compound & space group & case & theory & computed minimum direct band gap [eV] \\
\hline
Y4MgSe7 & No. 8 & +3% [010] uniaxial strain & vdW-DF-cx & 1.151 \\
RbMgAgTe2 & I-4m2 & - & r²SCAN0 & 3.347 \\